Simulation summary

Crystal & System & Theory & Remark & Shortest bond from adsorbate Cl to surface W [Å] & Largest change in Si-Cl bond length on adsorption [Å] \\
\hline
SiCl4 adsorbed on bare W(110) & coverage 0.88 per nm², intact & r²SCAN+rVV10 & at best metastable, as a reacted form is lower in r2SCAN+rVV10 & 2.79 & 0.024 \\